First-principles data

HSE06 run on Ba₂MgAsSb, (100) slab, about 10 Å thick (on the ordered crystal's own axes) finished: calculated electronic band gap = 1.3 eV
rVV10 run on NbMoSe4 (R3m), neutral Nb interstitial, 24-atom cell (remark: doubtful: the average over energy may be far from the value at the Fermi level itself, and can even change the other way) finished: average DOS within approximately ±0.4 eV of the Fermi level = 0.490 states/eV per atom